Simulation summary

Calculations on ordered Si0.5Ge0.25Sn0.25 in #160 with PET-MAD-S 1.6 (machine-learned potential) yield a V/N of 24.4 Å³/atom.

With PBE, we obtain for CrCo3C3 in #194 a V/N of 9.0 Å³/atom.

With r2SCAN, we obtain for Zr2Ti2NbN5 in C2/m a V/N of 10.8 Å³/atom.

With PBEsol, we obtain for Mo2AlN3 in #164 (at a pressure of 1.5 GPa) a V/N of 9.2 Å³/atom.